1. ScHf2Zr4 (R-3m), (0001) surface, 17.9 Å film: HSE calculated band gap 0.00 eV
2. CoAl4 (I4/mmm): AM05 density of states N(E) averaged over approximately E$_F$ ± 0.4 eV 0.436 states/eV per atom
3. Hf$_4$ZrSe$_5$Te$_5$ (#156), neutral point defect V$_{\mathrm{Se}}$ (site 3 of 5), 45-site supercell: HSE06+D3(BJ) density of states N(E) averaged over approximately E$_F$ ± 0.4 eV 0.235 states/eV per atom
4. SrCa$_2$Cu$_9$ (#12), point defect Ag$_{\mathrm{Cu}}$ (site 2 of 3), 1-in-27 replacement: SevenNet-0 (machine-learned potential) substitution energy E$_{sub}$ 0.03 eV